Computed values

TiPd4 (I4/m, tetragonal); r2SCAN+rVV10; density of states within about 0.2 eV of the Fermi level: 0.950 states/eV per atom
Ta2Ru3IrAl2 (P4mm, tetragonal); MACE-MPA-0 (machine-learned potential); shear modulus (Hill average): 99.39 GPa; Young's modulus (Hill average): 264.6 GPa; elastic constant C11: 346.7 GPa; elastic constant C12: 185.4 GPa; elastic constant C13: 225.3 GPa; elastic constant C33: 402.3 GPa
V3Ag (Pm-3n, cubic); PBEsol+DMFT; largest lasting moment of a d shell in the paramagnet: 0.552 μB; largest instantaneous moment of a d shell: 2.012 μB; mass enhancement of the quasiparticles: 1.553
AlBNSb (Pmm2, orthorhombic); PET-MAD-S 1.6 (machine-learned potential); volume: 14.6 Å³/atom
Sc3Sb2S (Immm, orthorhombic), in the unit cell of Sc3As2S; r2SCAN meta-GGA; lowest optical phonon at the zone centre (negative if imaginary): 62.77 cm⁻¹
Ag2InBSe4 (I-4, tetragonal); mTASK; electron effective mass: 0.15 m_e
HfNb5Pd2 (Immm, orthorhombic), (100) in-plane biaxial strain of +2%, no out-of-plane cell relaxation; r2SCAN meta-GGA; density of states within about 0.2 eV of the Fermi level: 1.075 states/eV per atom; energy relative to the unstrained cell: 15.41 meV/atom; mean in-plane stress, positive in tension: 6.675 GPa
Mg2ZrS4 (C2/m, monoclinic); DFT (PBEsol); hole mass (harmonic mean over directions): 0.461 m_e; shear modulus (Hill average): 14.84 GPa; Young's modulus (Hill average): 40.20 GPa; highest zone-centre vibration of the computed cell: 378.0 cm⁻¹; Poisson's ratio (Hill average): 0.354; longitudinal speed of sound in a polycrystal: 4.813 km/s
Pd3Ag (Cmmm); DFT (PBEsol); volume: 15.0 Å³/atom
Ca2Rh3Cd (R-3m); rVV10; volume: 19.8 Å³/atom
Cs4OBrI (I4mm); DD-r2SCANH; theoretical band gap: 3.37 eV
ordered Cd0.5Zn0.5Te (Pmc2_1, orthorhombic), [100]–[001] shear strain: +3%; OFR2; energy relative to the unstrained cell: 1.255 meV/atom; shear stress: 0.432 GPa
TaVNi6 (Cmmm, orthorhombic); DFT (PBEsol); theoretical band gap: 0.00 eV
BaZn4La (F-43m, cubic); HSE12; theoretical band gap: 0.00 eV
Al3P2As (I-4m2, tetragonal), ε_biax = +2% in the (001) plane; r2SCAN meta-GGA; theoretical band gap: 1.66 eV
L12 FePd3 (Pm-3m, cubic); r2SCAN meta-GGA; volume: 14.4 Å³/atom